HSE run on Pt2AgZn2(100) surface (P4/mbm), 11.0 Å thick finished: work function = 4.6 eV
r²SCAN run on Po (Pm-3m), (311) surface, 5.0 Å film finished: work function = 4.9 eV
GGA-PBEsol run on LaNiO3(11-20) surface (R-3c), 8.1 Å thick (remark: doubtful) finished: work function = 5.5 eV
HISS run on Ir2Rh(001) surface (Immm), 4.0 Å thick finished: work function = 4.2 eV
HSE run on La2PtCuGe4 (Amm2), (010) surface, 8.7 Å film finished: work function = 3.8 eV
HSEsol run on RuO2 (P42/mnm), (110) surface, 12.6 Å film finished: work function = 6.0 eV; vs experiment: RuO2 (P42/mnm): work function = 4.9 eV
LDA run on Zr4NiGe(100) surface (I422), 9.7 Å thick finished: work function = 3.3 eV
GGA-PBEsol run on TaMo10(100) surface (C2/m), 11.2 Å thick finished: work function = 3.8 eV
BEEF-vdW run on MgSc4PtCu2(10-10) surface (R-3m), 6.7 Å thick finished: work function = 3.5 eV
GGA-PBEsol run on ZrNb3C2N2(110) surface (P4/mmm), 11.1 Å thick finished: work function = 3.4 eV
vdW-DF3-opt1 run on Se(111) surface (Pm-3m), 6.4 Å thick (remark: doubtful) finished: work function = 5.2 eV; vs experiment: Se (phase not stated): work function = 5.9 eV (clean surface in vacuum)
r²SCAN run on Pt2AuAg8 (C2/m), (100) surface, 14.0 Å film finished: work function = 4.9 eV
r2SCAN+rVV10 run on IrCo2Ga(110) surface (F-43m), 8.2 Å thick finished: work function = 5.0 eV
HSE run on Ti3Ru2Cu(101) surface (P4/mmm), 8.7 Å thick finished: work function = 3.5 eV
GGA-PBEsol run on Ta4VMo, film with its surfaces parallel to the (110) planes, about 9 Å thick, with niobium in place of the outermost vanadium finished: work function = 4.8 eV
GGA-PBEsol run on Fe2Al (I41/amd), (001) surface, 16.7 Å film finished: work function = 4.5 eV
HSE06+D3(BJ) run on Pd3NiSe8 (C2/m), 2D slab, 2-layer stack finished: work function = 5.1 eV
LDA run on NiAl12(001) surface (Im-3), 7.5 Å thick finished: work function = 4.1 eV
r2SCAN+SOC run on Cr3Si4(110) surface (I4/mmm), 4.3 Å thick finished: work function = 4.5 eV
r2SCAN+SOC run on HfNbCN(11-20) surface (P3m1), 7.8 Å thick finished: work function = 4.0 eV
r²SCAN run on BaAgSi(001) surface (P213), 6.8 Å thick finished: work function = 3.4 eV
BLYP run on Ag3Te2(001) surface (P-421m), 20.5 Å thick finished: work function = 4.7 eV
r²SCAN run on Sn3Sb2As(110) surface (I4/mmm), 12.0 Å thick finished: work function = 4.6 eV
LDA run on BaRh2In, (10-10) film, about 12 Å thick (on the ordered crystal's own axes), with Ir for the outermost Rh finished: work function = 2.8 eV
r2SCAN+D3(BJ)-ATM run on TiV2(110) surface (I4/mmm), 4.3 Å thick finished: work function = 4.5 eV
LDA run on Ir3Co(100) surface (I4/mmm), 3.7 Å thick finished: work function = 5.4 eV
LDA run on CuAl5, (110) film, about 9 Å thick ({111} on the underlying cubic axes) finished: work function = 4.0 eV
r²SCAN run on Y3Ag2In (P4/mmm), (101) surface, 3.4 Å film finished: work function = 3.7 eV
GAM run on Ti2TaRu3(010) surface (Cmmm), 19.5 Å thick finished: work function = 4.3 eV
PBEsol+SOC run on Fe2IrAl3 (P4/mmm), (110) surface, 4.1 Å film finished: work function = 4.7 eV
HSE run on Ru5Ir4(100) surface (I4/mmm), 4.0 Å thick finished: work function = 4.3 eV
GGA-PBEsol run on LaYGeSe(11-20) surface (R3m), 8.4 Å thick finished: work function = 3.4 eV